First-principles data

Ag1 Al1 Ge1 Se4 in I-4, no. 82 / phonons at Γ and the response to a field (r2SCAN) / static permittivity, as AMSET was given it 9.4 / polar phonon's effective energy 27 meV